At the r²SCAN+rVV10 level, the (100) surface of VReTe2O12 in P21 (remark: about 0.3 eV more on a face of like energy; a learned potential puts a cut that couldn't be used 0.13 J/m² lower) shows an ionization energy (IE) calculated with a semilocal XC functional of 9.09 eV and a depth of the conduction band minimum below the vacuum level in semilocal DFT of 7.11 eV. According to r²SCAN, the (31-1) surface of Hf2ZrO6 in P21/c (against: InP) has an ionization energy (IE) calculated with a semilocal XC functional of 7.18 eV and a depth of the conduction band minimum below the vacuum level in semilocal DFT of 2.86 eV. At the r²SCAN+rVV10 level, the monoclinic AsFGeS3 (001) surface in C2/m, no. 12 (remark: about 2.6 eV less on a face of like energy) shows an ionization energy (IE) calculated with a semilocal XC functional of 7.91 eV and a depth of the conduction band minimum below the vacuum level in semilocal DFT of 5.51 eV. At the r²SCAN+rVV10 level, the (010) surface of TaVO2F6 in Amm2 shows an ionization energy (IE) calculated with a semilocal XC functional of 10.13 eV and a depth of the conduction band minimum below the vacuum level in semilocal DFT of 7.08 eV. At the r²SCAN+rVV10 level, the monoclinic O14V2W3 (001) surface in Cm, no. 8 shows an ionization energy (IE) calculated with a semilocal XC functional of 8.99 eV and a depth of the conduction band minimum below the vacuum level in semilocal DFT of 7.15 eV. According to r²SCAN+rVV10, the (100) surface of ThPtSn in F-43m (atoms: as cut) has an ionization energy (IE) calculated with a semilocal XC functional of 4.46 eV and a depth of the conduction band minimum below the vacuum level in semilocal DFT of 3.60 eV. At the r²SCAN+rVV10 level, the orthorhombic AlCuTe2 (010) surface in Pna2_1, no. 33 shows an ionization energy (IE) calculated with a semilocal XC functional of 5.03 eV and a depth of the conduction band minimum below the vacuum level in semilocal DFT of 3.44 eV. At the r²SCAN+rVV10 level, the monoclinic O11V2W2 (001) surface in C2/m, no. 12 shows an ionization energy (IE) calculated with a semilocal XC functional of 8.28 eV and a depth of the conduction band minimum below the vacuum level in semilocal DFT of 6.90 eV. At the r²SCAN+rVV10 level, the (10-14) surface of BaSrO2 in R-3m shows an ionization energy (IE) calculated with a semilocal XC functional of 3.64 eV and a depth of the conduction band minimum below the vacuum level in semilocal DFT of 0.69 eV. At the r²SCAN+rVV10 level, the orthorhombic Br2O3Pb4 (100) surface in Pbam, no. 55 (against: water) shows an ionization energy (IE) calculated with a semilocal XC functional of 5.79 eV and a depth of the conduction band minimum below the vacuum level in semilocal DFT of 3.75 eV. According to r²SCAN+rVV10, the orthorhombic ordered Mg0.5Zn0.5O (110) surface in Cmmm, no. 65 has an ionization energy (IE) calculated with a semilocal XC functional of 6.53 eV and a depth of the conduction band minimum below the vacuum level in semilocal DFT of 3.99 eV. According to r²SCAN+U+rVV10, the (112) surface of NiSeO4 in Cmcm has an ionization energy (IE) calculated with a semilocal XC functional of 8.42 eV and a depth of the conduction band minimum below the vacuum level in semilocal DFT of 5.20 eV. At the r²SCAN level, the (010) surface of InNb3O8 in Cmcm (against: water) (remark: the crystal distorts in a learned potential) shows an ionization energy (IE) calculated with a semilocal XC functional of 5.87 eV and a depth of the conduction band minimum below the vacuum level in semilocal DFT of 4.06 eV. At the r²SCAN+rVV10 level, the (201) surface of LaRhO3 in Pnma (remark: about 0.4 eV less on a face of like energy) shows an ionization energy (IE) calculated with a semilocal XC functional of 3.95 eV and a depth of the conduction band minimum below the vacuum level in semilocal DFT of 3.09 eV. At the r²SCAN+rVV10 level, the triclinic AgAlB4Cd4F26 (001) surface in P-1, no. 2 shows an ionization energy (IE) calculated with a semilocal XC functional of 10.29 eV and a depth of the conduction band minimum below the vacuum level in semilocal DFT of 8.33 eV. According to r²SCAN+rVV10, the triclinic AlBi2O12ScSr4 (001) surface in P-1, no. 2 (against: water) (remark: from the mean of two faces 2.0 eV apart) has an ionization energy (IE) calculated with a semilocal XC functional of 5.27 eV and a depth of the conduction band minimum below the vacuum level in semilocal DFT of 3.16 eV. At the r²SCAN+rVV10 level, the (100) surface of KLa(O2)2 in C2/m shows an ionization energy (IE) calculated with a semilocal XC functional of 5.16 eV and a depth of the conduction band minimum below the vacuum level in semilocal DFT of 1.46 eV. According to r²SCAN, the (211) surface of Gd2Hf2O7 in Fd-3m (against: SiC) (remark: a learned potential puts a cut that couldn't be used 0.49 J/m² lower) has an ionization energy (IE) calculated with a semilocal XC functional of 5.90 eV and a depth of the conduction band minimum below the vacuum level in semilocal DFT of 1.94 eV. At the r²SCAN+rVV10 level, the orthorhombic FO3VZn (100) surface in Pca2_1, no. 29 shows an ionization energy (IE) calculated with a semilocal XC functional of 8.51 eV and a depth of the conduction band minimum below the vacuum level in semilocal DFT of 6.01 eV. At the r²SCAN+rVV10 level, the trigonal GaInS2Se (0001) surface in P-3m1, no. 164 (remark: about 1.8 eV more on a face of like energy) shows an ionization energy (IE) calculated with a semilocal XC functional of 5.52 eV and a depth of the conduction band minimum below the vacuum level in semilocal DFT of 4.04 eV. According to r²SCAN+rVV10, the rhombohedral Ag3O4Zn (0001) surface in R-3m, no. 166 (remark: a learned potential puts a cut that couldn't be used 0.27 J/m² lower) has an ionization energy (IE) calculated with a semilocal XC functional of 5.77 eV and a depth of the conduction band minimum below the vacuum level in semilocal DFT of 5.65 eV. At the r²SCAN+rVV10 level, the triclinic Al4F30In4MgNi (1-10) surface in P-1, no. 2 (remark: a learned potential puts a cut that couldn't be used 0.12 J/m² lower) shows an ionization energy (IE) calculated with a semilocal XC functional of 10.56 eV and a depth of the conduction band minimum below the vacuum level in semilocal DFT of 8.78 eV. According to r²SCAN+rVV10, the trigonal BiO7ReZn (0001) surface in P-3, no. 147 has an ionization energy (IE) calculated with a semilocal XC functional of 9.29 eV and a depth of the conduction band minimum below the vacuum level in semilocal DFT of 7.70 eV. According to r²SCAN+rVV10, the trigonal Al3LuMgS4Te3 (0001) surface in P-3m1, no. 164 (remark: about 2.3 eV more on a face of like energy) has an ionization energy (IE) calculated with a semilocal XC functional of 5.22 eV and a depth of the conduction band minimum below the vacuum level in semilocal DFT of 3.05 eV.